Simulation summary

When a fluorine interstitial defect (F_i) in Al (Fm-3m, no. 225) (most stable site, F next to 4 Al, F taken from HF with release of H2) is calculated with r²SCAN+rVV10 on rescaled r²SCAN geometries (remark: not checked against measurements), the E_sol (no ZPE) is 0.60 eV and the ZPE-corrected solution energy (ZPE from r2SCAN) is 0.52 eV. When interstitial As in alpha-NbO2 (I41/a) is calculated with r2SCAN (remark: this charge state isn't settled), the shortest As–O bond length, q = +1 is 1.88 Å, the shortest As–Nb bond length, q = -1 is 2.44 Å and the shortest As–Nb bond length, q = -2 is 2.46 Å. We ran r2SCAN on H interstitial in low-density amorphous InGaZnO4 (5.24 g/cm³) (mean over O sites bonded to 1 Ga + 3 Zn) (remark: a learned potential made the glass; not checked against measurements) and found that its ΔE_site relative to the average oxygen site (charge +1) is 0.23 eV. When Si3Ge (P-4m2) with Al on 1.56% of the Ge sites (1.9×10²⁰ cm⁻³) (ordered alloy, periodic array of neutral dopants, at the undoped r2SCAN lattice, no spin-orbit coupling) is calculated with TASK on r²SCAN geometries (remark: the same calculation in HSE06 missed its lab check), the theoretical bandgap shift upon doping, measured between the host-like band edges is -0.024 eV. We ran ωB97M(2)//PBE0-D3(BJ) on the gas-phase reaction SiMe3(SiCl3) → SiMe3 + SiCl3 and found that its BDE_298 is 351.5 kJ/mol. We ran transition-state theory on HSE06-D3(BJ)//r²SCAN+rVV10 on the etch step (*Si)2(*SiH)Si(OCH3) + HF(g) → (*Si)2SiF(OCH3) + *SiH2 (HF breaking the Si-Si dimer bond) on (2×1) Si(100) with one hydrogen atom chemisorbed on each atom of the surface dimers (1.18 nm² cell) (remark: r2SCAN+rVV10 missed its lab check on barriers) and found that its base-10 logarithm of the reaction rate in s⁻¹ per unoccupied site, starting from the gaseous reactant at 1 Torr and 25 °C is -18.1, its base-10 logarithm of the reaction rate in s⁻¹ per unoccupied site, starting from the gaseous reactant at 1 Torr and 250 °C is -9.0, its base-10 logarithm of the reaction rate in s⁻¹ per unoccupied site, starting from the gaseous reactant at 1 Torr and 600 °C is -4.1, its log₁₀[k(25 °C)/s⁻¹] for reaction from the adsorbed complex is -15.0, its log₁₀[k(250 °C)/s⁻¹] for reaction from the adsorbed complex is -3.1 and its log₁₀[k(600 °C)/s⁻¹] for reaction from the adsorbed complex is 3.2. When the reaction Mo(CO)6 → Mo(CO)5* + CO at a full inhibitor layer of pivalic acid (bound by tBuCOOH + OH* → C5H9O2* + H2O; 2.8 per nm²) on amorphous SiO2 with 4.1 OH per nm² (1.45 nm² cell) is calculated with ωB97M-V//r²SCAN+rVV10 (remark: not checked against measurements; one patch of a glass that a learned potential made; the slab has a lower form), the apparent barrier (transition state vs. separated reactants) is 1.24 eV, the energy barrier with respect to the adsorbed state is 1.84 eV, the TS energy on the inhibited surface relative to that on the uninhibited surface, each at its best site is 1.02 eV, the reaction energy to the adsorbed products, relative to the separated reactants is 0.78 eV and the overall energy change of reaction from isolated reactants to isolated products is 1.03 eV. We ran optB88-vdW//PBE0-D3(BJ) on the gas-phase reaction HF → F + H (remark: not checked against measurements) and found that its reaction enthalpy ΔrH at T = 298 K is 577.1 kJ/mol.